## bare (-111) surface of monoclinic HfO2, C atom (in C6H18N3Sn; bonded to 3 H and N; C-N 1.45 Å) of the adsorbed product of the step Sn(NMe2)4 → Sn(NMe2)3* + NMe2*, coverage 0.76 per nm²
r2SCAN ΔSCF on r2SCAN+rVV10 geometries results
remark: its lab check passed, but had no case like this; the product may have lower forms
C 1s core-level binding energy (CLBE, from the surface's pre-adsorption vacuum level, aligned to one measured peak): 290.67 eV

## amorphous In-Ga-Zn oxide (In:Ga:Zn = 2:1:3), O atom (bonded to 3 In and 1 Zn; 3.27 Å from the defect) at interstitial H (charge +1; as a hydroxyl; nearest metals In at 2.6 Å, Ga at 2.6 Å, In at 2.7 Å, In at 3.1 Å and In at 3.2 Å)
HSE06 on r2SCAN geometries results
remark: such values missed their lab check; a learned potential made the glass; includes a lasting rearrangement of the glass
C_Q (e²qQ/h) of ¹⁷O: 1.98 MHz

## Zn at the fcc Ir Σ5 (310)[001] symmetric tilt GB, substituting for Ir 0.6 Å from the boundary plane, one solute atom per 0.94 nm²
r2SCAN results
remark: this method missed its lab check
solute binding energy relative to a substitutional site in bulk Ir, negative if bound: 0.00 eV

## N2H4 adsorbed on bare Al(111), coverage 0.91 per nm², intact
RPBE results
remark: the same calculation in r2SCAN+rVV10 missed its lab check
adsorption energy, defined as E(adsorbate/surface) − E(surface) − E(free adsorbate): -0.42 eV

## alpha-quartz silica [P3_221], zirconium–carbon defect pair (Zr_Si–C_O), in its lowest form at each charge
r2SCAN results
remark: depends on the cell's size; not checked against measurements
minimum principal component of the elastic dipole tensor, charge state +2, Fermi level at the valence band maximum (positive for expansion): -15.9 eV
second-largest principal value of the elastic dipole tensor P_ij at q = +2 with the Fermi level at the valence band edge (positive sign for expansion): 3.6 eV
largest principal value of the elastic dipole tensor in charge state +2 with the Fermi level at the VBM (positive for lattice expansion): 17.7 eV

## the reactant complex of the gas-phase ligand exchange Ni(EtCp)2 + AlCl3 → Ni(EtCp)Cl + Al(EtCp)Cl2, triplet
PBE0-D3(BJ)//ωB97X-D3(BJ) results
remark: not checked against measurements
ΔH(298 K) relative to separated reactants: -93.8 kJ/mol

## MoO2F2 adsorbed on the Mo(110) surface precovered with 7.1 × 10^14 CH3/cm², 1.12 nm² cell
r2SCAN+rVV10//rev-vdW-DF2 results
remark: the same calculation in rev-vdW-DF2 missed its lab check on clean surfaces
energy of adsorption (negative = exothermic): -3.58 eV

## (2×1)-reconstructed Si(100) surface with one Si–OH and one Si–H per dimer, all Si–OH on the same side of the row, Ti atom (bonded to 4 O, and to O of the surface) of intact adsorbed Ti(OMe)4, coverage 0.85 per nm²
PBEsol ΔSCF on r2SCAN+rVV10 geometries results
remark: its lab check passed, but had no case like this; the surface is metastable, as it has a lower form; its calibration, in a metal, may not carry over; at best metastable, as a reacted form is lower; less sure, as electrons probably drifted into a level that the hole pulls down; less sure for a transition metal in a compound
Ti 2p3/2 core-level binding energy (CLBE, from the surface's pre-adsorption vacuum level, aligned to one measured peak): 461.45 eV